At the r²SCAN level, ZnCu2SiTe2S2 (#42) (evaluated at temperature T = 600 K) shows a lattice thermal conductivity of 2.2 W/(m K), an isotopically pure lattice thermal conductivity of 2.2 W/(m K), a lattice thermal conductivity in 100 nm grains of 1.4 W/(m K), a lattice thermal diffusivity of 1.2 mm²/s, an isochoric heat capacity of 1.84 MJ/(m³ K) and a heat capacity weighted anharmonic linewidth percent of frequency of 6.9. At the r²SCAN level, Dy2SrS4 (#62) (evaluated at temperature T = 300 K) shows a lattice thermal conductivity of 2.3 W/(m K), an isotopically pure lattice thermal conductivity of 2.3 W/(m K), a lattice thermal conductivity in 100 nm grains of 1.6 W/(m K), a lattice thermal diffusivity of 1.4 mm²/s, an isochoric heat capacity of 1.58 MJ/(m³ K) and a heat capacity weighted anharmonic linewidth percent of frequency of 2.2. At the r²SCAN level, Mg2CaP2 (#164) (evaluated at temperature T = 300 K) shows a lattice thermal conductivity of 8.3 W/(m K), an isotopically pure lattice thermal conductivity of 8.5 W/(m K), a lattice thermal conductivity in 100 nm grains of 5.7 W/(m K), a lattice thermal diffusivity of 4.8 mm²/s, an isochoric heat capacity of 1.72 MJ/(m³ K) and a heat capacity weighted anharmonic linewidth percent of frequency of 1.1. According to r²SCAN, Gd2GeB2O8 (#60) (evaluated at temperature T = 300 K) has a lattice thermal conductivity (a) of 7.0 W/(m K), a lattice thermal conductivity (b) of 6.4 W/(m K) and a lattice thermal conductivity (c) of 4.3 W/(m K). According to r2SCAN+rVV10, ScCsGeS3 (#11) (evaluated at temperature T = 600 K) has a lattice thermal conductivity (a) of 0.59 W/(m K), a lattice thermal conductivity (b) of 1.6 W/(m K) and a lattice thermal conductivity (c) of 0.65 W/(m K). At the r²SCAN level, SrBaSiO4 (#19) (evaluated at temperature T = 600 K) shows a lattice thermal conductivity of 1.1 W/(m K), an isotopically pure lattice thermal conductivity of 1.1 W/(m K), a lattice thermal conductivity in 100 nm grains of 0.99 W/(m K), a lattice thermal diffusivity of 0.41 mm²/s, an isochoric heat capacity of 2.55 MJ/(m³ K) and a heat capacity weighted anharmonic linewidth percent of frequency of 6.4. According to r²SCAN, layered LiRhO2 (R-3m) (at 300 K) has a lattice thermal conductivity of 6.3 W/(m K), an isotopically pure lattice thermal conductivity of 6.4 W/(m K), a lattice thermal conductivity in 100 nm grains of 5.4 W/(m K), a lattice thermal diffusivity of 1.9 mm²/s, an isochoric heat capacity of 3.41 MJ/(m³ K) and a heat capacity weighted anharmonic linewidth percent of frequency of 6.2. At the r2SCAN+U level, Mo2Y5O12 (#31) (evaluated at temperature T = 600 K) shows a lattice thermal conductivity of 2.5 W/(m K), an isotopically pure lattice thermal conductivity of 2.5 W/(m K), a lattice thermal conductivity in 100 nm grains of 2.0 W/(m K), a lattice thermal diffusivity of 0.84 mm²/s, an isochoric heat capacity of 2.92 MJ/(m³ K) and a heat capacity weighted anharmonic linewidth percent of frequency of 5.7.